{"compound": "NaYSn2Br8", "space_group": "P2/m, #10", "method": "r2SCAN+rVV10", "hole mass (at 18° from the normal to the ab plane) [m_e]": 0.52, "hole mass (at 18° from a) [m_e]": 1.8}
{"compound": "CaTi4O8", "space_group": "P-1, #2", "method": "r2SCAN+U", "hole mass (at 27° from the normal to the bc plane) [m_e]": 3.3}
{"compound": "RbAuO2", "space_group": "Cmcm, #63", "method": "r2SCAN meta-GGA", "hole mass (along c) [m_e]": 0.94, "hole mass (along b) [m_e]": 14, "hole mass (along a) [m_e]": 22}
{"compound": "SrSnSe2", "space_group": "Pmn21, #31", "method": "r2SCAN+rVV10", "hole mass (along c) [m_e]": 0.14, "hole mass (along a) [m_e]": 0.20, "hole mass (along b) [m_e]": 5.6}
{"compound": "GaTiF6", "space_group": "P-1", "method": "r2SCAN+U", "hole mass (at 13° from b) [m_e]": 13, "hole mass (at 12° from the normal to the bc plane) [m_e]": 50}
{"compound": "CoPtSbO6", "space_group": "P42nm, #102", "method": "r2SCAN+U", "hole mass (in the ab plane) [m_e]": 3.1}
{"compound": "Pr6Ti2O6S7", "space_group": "P21/m", "method": "r2SCAN meta-GGA", "hole mass (at 6° from [10−1]) [m_e]": 0.93, "hole mass (along b) [m_e]": 2.6, "hole mass (at 12° from [101]) [m_e]": 3.4}
{"compound": "Cs3KCo2Br8", "space_group": "P-3m1, #164", "method": "r2SCAN+U+rVV10", "hole mass (in the ab plane) [m_e]": 24}
{"compound": "C12H16CuN2O8", "space_group": "P-1, #2", "method": "r2SCAN+rVV10", "hole mass (at 17° from [110]) [m_e]": 9.6, "hole mass (at 16° from a) [m_e]": 32}
{"compound": "Gd3YO6", "space_group": "Cmc21", "method": "r2SCAN meta-GGA", "hole mass (along a) [m_e]": 2.9, "hole mass (along c) [m_e]": 3.5, "hole mass (along b) [m_e]": 4.1}
{"compound": "AgAsS2", "space_group": "P21, #4", "method": "r2SCAN meta-GGA", "hole mass (at 25° from a) [m_e]": 0.44, "hole mass (along b) [m_e]": 0.87, "hole mass (at 8° from [101]) [m_e]": 1.1}
{"compound": "Ca2CeF8", "space_group": "C2/m, #12", "method": "r2SCAN meta-GGA", "hole mass (at 26° from [101]) [m_e]": 8.6, "hole mass (along b) [m_e]": 15, "hole mass (at 23° from [10−1]) [m_e]": 50}
{"compound": "Li2CuIBr2", "space_group": "Cmc21, #36", "method": "r2SCAN+rVV10", "hole mass (along c) [m_e]": 3.2, "hole mass (along b) [m_e]": 15, "hole mass (along a) [m_e]": 49}
{"compound": "MgI2·8H2O", "space_group": "Cmce, #64", "method": "r2SCAN+rVV10", "hole mass (along a) [m_e]": 1.6, "hole mass (along b) [m_e]": 4.9, "hole mass (along c) [m_e]": 5.2}
{"compound": "Li4PrEr3Te8", "space_group": "R-3m, #166", "method": "r2SCAN+rVV10", "hole mass (in the ab plane) [m_e]": 1.1, "hole mass (along c) [m_e]": 0.30}
{"compound": "SrSnO3", "space_group": "R-3c", "method": "r2SCAN meta-GGA", "hole mass (in the ab plane) [m_e]": 1.8, "hole mass (along c) [m_e]": 1.9}
{"compound": "Mg3MnSe4", "space_group": "P2/c", "method": "r2SCAN meta-GGA", "hole mass (at 8° from [101]) [m_e]": 0.54, "hole mass (along b) [m_e]": 0.74, "hole mass (at 8° from [10−1]) [m_e]": 3.3}
{"compound": "Sc2O3", "space_group": "Pna21, #33", "method": "r2SCAN meta-GGA", "hole mass (along b) [m_e]": 4.3, "hole mass (along c) [m_e]": 5.0, "hole mass (along a) [m_e]": 5.4}
{"compound": "LuTa3O9", "space_group": "Pnma", "method": "r2SCAN meta-GGA", "hole mass (along c) [m_e]": 2.1, "hole mass (along a) [m_e]": 2.5, "hole mass (along b) [m_e]": 2.9}
{"compound": "LaZnPO", "space_group": "P4/nmm", "method": "r2SCAN meta-GGA", "hole mass (in the ab plane) [m_e]": 0.38, "hole mass (along c) [m_e]": 2.6}
{"compound": "KEuW2O8", "space_group": "C2/c, #15", "method": "r2SCAN meta-GGA", "hole mass (at 2° from the normal to the bc plane) [m_e]": 6.2, "hole mass (along b) [m_e]": 11, "hole mass (at 2° from c) [m_e]": 13}
{"compound": "MgS", "space_group": "R3m", "method": "r2SCAN meta-GGA", "hole mass (in the ab plane) [m_e]": 3.5, "hole mass (along c) [m_e]": 1.0}
{"compound": "BSe", "space_group": "R-3m", "method": "r2SCAN+rVV10", "hole mass (in the ab plane) [m_e]": 1.3, "hole mass (along c) [m_e]": 0.25}
{"compound": "Rb3Fe2S4", "space_group": "Pnma, #62", "method": "r2SCAN+rVV10", "hole mass (along b) [m_e]": 29}